First-principles data

According to Boltzmann equation in PET-MAD, on a structure that the potential relaxed and DFT didn't, GaAl2Ge4P3 (space group R3m) (temperature: 300) has an average κL at 300 K (MLIP, BTE) of 28.64 W/mK, a largest principal value of the lattice thermal conductivity tensor at 300 K (machine learning interatomic potential, phonon BTE) of 34.85 W/mK, a MLIP-BTE phonon thermal conductivity at 300 K, minimised over all directions of 16.20 W/mK, an anisotropy factor κ_lat(max)/κ_lat(min) at T = 300 K from the BTE with MLIP force constants of 2.15, a MLIP-BTE average κ_lat at 300 K with no isotope scattering of 30.36 W/mK and a mean relative phonon linewidth at 300 K (BTE, machine-learning potential) of 0.48 %.